monoclinic CdCoSe₂ in No. 8 | rev-vdW-DF2+U | maximum local spin moment: 2.529 μ_B
Sr2HfZrO6 in Pmm2 | MACE-MPA-0 (machine-learned potential) | wavenumber of the lowest-lying optical phonon at the Brillouin zone centre (negative if imaginary): 44.64 1/cm